| compound | method | remark | result |
|---|---|---|---|
| rhombohedral KLaO<sub>2</sub> (10-14)/cubic strontium oxide (100) stack | r²SCAN+rVV10 with HSE06 band edges | - | valence band offset E<sub>v</sub>(KLaO<sub>2</sub>) − E<sub>v</sub>(SrO) 0.0214 eV; conduction band offset E<sub>c</sub>(KLaO<sub>2</sub>) − E<sub>c</sub>(SrO) 0.377 eV |
| indium monoselenide (0001) [P-6m2]/monoclinic strontium dialuminate (110) stack, fit 2 | r²SCAN+rVV10 with HSE06 band edges | - | valence band offset E<sub>v</sub>(InSe) − E<sub>v</sub>(SrAl<sub>4</sub>O<sub>7</sub>) 0.904 eV; conduction band offset E<sub>c</sub>(InSe) − E<sub>c</sub>(SrAl<sub>4</sub>O<sub>7</sub>) -3.59 eV |
| rhombohedral Sb<sub>2</sub>Te<sub>2</sub>Se (0001)/zircon terbium vanadate (100) stack | r²SCAN+rVV10 with HSE06 band edges | 4f levels left out | valence band offset E<sub>v</sub>(Sb<sub>2</sub>Te<sub>2</sub>Se) − E<sub>v</sub>(TbVO<sub>4</sub>) 3.79 eV; conduction band offset E<sub>c</sub>(Sb<sub>2</sub>Te<sub>2</sub>Se) − E<sub>c</sub>(TbVO<sub>4</sub>) -0.455 eV |
| t-HfO<sub>2</sub> (100)/corundum-type chromia (01-12) stack, fit 2 | r²SCAN+rVV10 with HSE06 band edges | - | valence band offset E<sub>v</sub>(HfO<sub>2</sub>) − E<sub>v</sub>(Cr<sub>2</sub>O<sub>3</sub>) -0.636 eV; conduction band offset E<sub>c</sub>(HfO<sub>2</sub>) − E<sub>c</sub>(Cr<sub>2</sub>O<sub>3</sub>) 1.12 eV |
| C2/c LaNbO4(22-1) on I41/a SrMoO4(112) | r²SCAN+rVV10 with HSE06 band edges | - | valence band offset E<sub>v</sub>(LaNbO<sub>4</sub>) − E<sub>v</sub>(SrMoO<sub>4</sub>) 0.692 eV; conduction band offset E<sub>c</sub>(LaNbO<sub>4</sub>) − E<sub>c</sub>(SrMoO<sub>4</sub>) 0.771 eV |
| half-Heusler yttrium platinum antimonide (110)/tetragonal tin dioxide (100) stack | r²SCAN+rVV10 with HSE06 band edges | - | valence band offset E<sub>v</sub>(YPtSb) − E<sub>v</sub>(SnO<sub>2</sub>) 3.43 eV; conduction band offset E<sub>c</sub>(YPtSb) − E<sub>c</sub>(SnO<sub>2</sub>) 1.22 eV |
| P-3m1 BaMg2P2(0001) on F-43m SiGe(110) | r²SCAN+rVV10 with HSE06 band edges | - | valence band offset E<sub>v</sub>(BaMg<sub>2</sub>P<sub>2</sub>) − E<sub>v</sub>(SiGe) -1.25 eV; conduction band offset E<sub>c</sub>(BaMg<sub>2</sub>P<sub>2</sub>) − E<sub>c</sub>(SiGe) -0.498 eV |
| cubic lead selenide (110)/wurtzite-derived Mg<sub>2</sub>PN<sub>3</sub> (100) stack | r²SCAN+rVV10 with HSE06 band edges | - | valence band offset E<sub>v</sub>(PbSe) − E<sub>v</sub>(Mg<sub>2</sub>PN<sub>3</sub>) 0.905 eV; conduction band offset E<sub>c</sub>(PbSe) − E<sub>c</sub>(Mg<sub>2</sub>PN<sub>3</sub>) -3.93 eV |
| rhombohedral Ba<sub>3</sub>As<sub>2</sub>O<sub>8</sub> (0001)/tetragonal silver indium sulfide (103) stack, fit 2 | r²SCAN+rVV10 with HSE06 band edges | - | valence band offset E<sub>v</sub>(Ba<sub>3</sub>As<sub>2</sub>O<sub>8</sub>) − E<sub>v</sub>(AgInS<sub>2</sub>) -1.82 eV; conduction band offset E<sub>c</sub>(Ba<sub>3</sub>As<sub>2</sub>O<sub>8</sub>) − E<sub>c</sub>(AgInS<sub>2</sub>) 2.99 eV |
| scheelite zirconium germanate (001)/cubic barium telluride (100) stack | r²SCAN+rVV10 with HSE06 band edges | - | valence band offset E<sub>v</sub>(ZrGeO<sub>4</sub>) − E<sub>v</sub>(BaTe) -3.39 eV; conduction band offset E<sub>c</sub>(ZrGeO<sub>4</sub>) − E<sub>c</sub>(BaTe) 0.392 eV |
| monoclinic yttrium tantalate (001)/orthorhombic perovskite sodium magnesium fluoride (001) stack, fit 3 | r²SCAN+rVV10 with HSE06 band edges | - | valence band offset E<sub>v</sub>(YTaO<sub>4</sub>) − E<sub>v</sub>(NaMgF<sub>3</sub>) 2.33 eV; conduction band offset E<sub>c</sub>(YTaO<sub>4</sub>) − E<sub>c</sub>(NaMgF<sub>3</sub>) -1.65 eV |
| cubic rubidium auride (100)/cubic gallium arsenide (100) stack, fit 2 | r²SCAN+rVV10 with HSE06 band edges | - | valence band offset E<sub>v</sub>(RbAu) − E<sub>v</sub>(GaAs) 0.290 eV; conduction band offset E<sub>c</sub>(RbAu) − E<sub>c</sub>(GaAs) -0.836 eV |
| P-3m1 CaCd2Sb2(0001) on I4/mmm Sr3Ti2O7(001) | r²SCAN+rVV10 with HSE06 band edges | - | valence band offset E<sub>v</sub>(CaCd<sub>2</sub>Sb<sub>2</sub>) − E<sub>v</sub>(Sr<sub>3</sub>Ti<sub>2</sub>O<sub>7</sub>) 2.95 eV; conduction band offset E<sub>c</sub>(CaCd<sub>2</sub>Sb<sub>2</sub>) − E<sub>c</sub>(Sr<sub>3</sub>Ti<sub>2</sub>O<sub>7</sub>) 0.0789 eV |
| cubic NbRuSb (100)/cubic strontium sulfide (100) stack | r²SCAN+rVV10 with HSE06 band edges | - | valence band offset E<sub>v</sub>(NbRuSb) − E<sub>v</sub>(SrS) 2.48 eV; conduction band offset E<sub>c</sub>(NbRuSb) − E<sub>c</sub>(SrS) 0.0612 eV |
| cubic TbNiSb (110)/cubic gallium arsenide (110) stack | r²SCAN+rVV10 with HSE06 band edges | 4f levels left out | valence band offset E<sub>v</sub>(TbNiSb) − E<sub>v</sub>(GaAs) 0.230 eV; conduction band offset E<sub>c</sub>(TbNiSb) − E<sub>c</sub>(GaAs) -0.628 eV |
| cubic silicon (110)/γ-Ca<sub>2</sub>GeO<sub>4</sub> (010) stack | r²SCAN+rVV10 with HSE06 band edges | - | valence band offset E<sub>v</sub>(Si) − E<sub>v</sub>(Ca<sub>2</sub>GeO<sub>4</sub>) 3.46 eV; conduction band offset E<sub>c</sub>(Si) − E<sub>c</sub>(Ca<sub>2</sub>GeO<sub>4</sub>) -0.873 eV |
| cubic silver chloride (110)/cubic boron arsenide (110) stack | r²SCAN+rVV10 with HSE06 band edges | - | valence band offset E<sub>v</sub>(AgCl) − E<sub>v</sub>(BAs) -1.13 eV; conduction band offset E<sub>c</sub>(AgCl) − E<sub>c</sub>(BAs) -0.528 eV |
| orthorhombic NdRhO<sub>3</sub> (100)/anosovite-type tantalum(V) nitride (001) stack | r²SCAN+rVV10 with HSE06 band edges | 4f levels left out | valence band offset E<sub>v</sub>(NdRhO<sub>3</sub>) − E<sub>v</sub>(Ta<sub>3</sub>N<sub>5</sub>) -0.529 eV; conduction band offset E<sub>c</sub>(NdRhO<sub>3</sub>) − E<sub>c</sub>(Ta<sub>3</sub>N<sub>5</sub>) -0.502 eV |
| trigonal SrMg<sub>2</sub>Bi<sub>2</sub> (0001)/rhombohedral RbDyS<sub>2</sub> (0001) stack | r²SCAN+rVV10 with HSE06 band edges | 4f levels left out | valence band offset E<sub>v</sub>(SrMg<sub>2</sub>Bi<sub>2</sub>) − E<sub>v</sub>(RbDyS<sub>2</sub>) -0.298 eV; conduction band offset E<sub>c</sub>(SrMg<sub>2</sub>Bi<sub>2</sub>) − E<sub>c</sub>(RbDyS<sub>2</sub>) -2.87 eV |
| wurtz-stannite Cu<sub>2</sub>MgSiSe<sub>4</sub> (010)/cubic barium stannate (100) stack | r²SCAN+rVV10 with HSE06 band edges | - | valence band offset E<sub>v</sub>(Cu<sub>2</sub>MgSiSe<sub>4</sub>) − E<sub>v</sub>(BaSnO<sub>3</sub>) 1.55 eV; conduction band offset E<sub>c</sub>(Cu<sub>2</sub>MgSiSe<sub>4</sub>) − E<sub>c</sub>(BaSnO<sub>3</sub>) 1.08 eV |
| rhombohedral RbTmS<sub>2</sub> (0001)/monoclinic Zn<sub>3</sub>Mo<sub>2</sub>O<sub>9</sub> (001) stack | r²SCAN+rVV10 with HSE06 band edges | 4f levels left out | valence band offset E<sub>v</sub>(RbTmS<sub>2</sub>) − E<sub>v</sub>(Zn<sub>3</sub>Mo<sub>2</sub>O<sub>9</sub>) 3.68 eV; conduction band offset E<sub>c</sub>(RbTmS<sub>2</sub>) − E<sub>c</sub>(Zn<sub>3</sub>Mo<sub>2</sub>O<sub>9</sub>) 2.45 eV |
| orthorhombic BaSiN<sub>2</sub> (010)/trigonal CaMg<sub>2</sub>Bi<sub>2</sub> (10-11) stack | r²SCAN+rVV10 with HSE06 band edges | - | valence band offset E<sub>v</sub>(BaSiN<sub>2</sub>) − E<sub>v</sub>(CaMg<sub>2</sub>Bi<sub>2</sub>) -1.71 eV; conduction band offset E<sub>c</sub>(BaSiN<sub>2</sub>) − E<sub>c</sub>(CaMg<sub>2</sub>Bi<sub>2</sub>) 1.86 eV |
| cubic barium fluoride (111)/monoclinic XeF<sub>3</sub> (10-1) stack | r²SCAN+rVV10 with HSE06 band edges | - | valence band offset E<sub>v</sub>(BaF<sub>2</sub>) − E<sub>v</sub>(XeF<sub>3</sub>) -0.0902 eV; conduction band offset E<sub>c</sub>(BaF<sub>2</sub>) − E<sub>c</sub>(XeF<sub>3</sub>) 4.51 eV |
| tetragonal zinc germanium phosphide (110)/tetragonal copper gallium sulfide (110) stack | r²SCAN+rVV10 with HSE06 band edges | - | valence band offset E<sub>v</sub>(ZnGeP<sub>2</sub>) − E<sub>v</sub>(CuGaS<sub>2</sub>) 0.375 eV; conduction band offset E<sub>c</sub>(ZnGeP<sub>2</sub>) − E<sub>c</sub>(CuGaS<sub>2</sub>) 0.0590 eV |